DFT results

Formula	Case	Method	Remark	Differential reaction energy per molecule between coverages of 0 and 0.8 nm⁻² [eV]	Differential reaction energy per molecule between coverages of 0.8 and 1.7 nm⁻² [eV]	Differential reaction energy per molecule between coverages of 1.7 and 2.5 nm⁻² [eV]	Differential reaction energy per molecule between coverages of 2.5 and 3.3 nm⁻² [eV]
amorphous HfO₂ with 6.7×10¹⁴ OH/cm²	inhibitor layer of (dimethylamino)trimethylsilane (bound by SiMe3(NMe2) + H* → SiC3H9* + C2H7N), 1.19 nm² cell	rev-vdW-DF2//r²SCAN+rVV10	r2SCAN+rVV10 missed its lab check on layers' densities and losses; one patch of a glass that a learned potential made; sensitive to the site	-0.89	-0.92	-0.64	-0.32